Simulation summary

| Formula | Symmetry | Case | Method | Result |
|---|---|---|---|---|
| Cd$_4$MnS$_4$Se | I$\bar{4}$ | FM spin arrangement | r²SCAN | volume per atom 25.3 A^3/atom |
| rock-salt MgS | Fm-3m | - | SCAN | hole effective mass (harmonic mean over directions) 0.529 m_e |
| C$_4$H$_6$N$_4$O$_3$S$_2$ | P$\bar{1}$ | - | HSE06+D3 | longest center-to-vertex distance in the H coordination polyhedron 1.094 Å |
| MgPt$_9$Zr$_2$ | P4/mmm | - | SevenNet-l3i5 (machine-learned potential) | E$_f$ -0.90 eV per atom |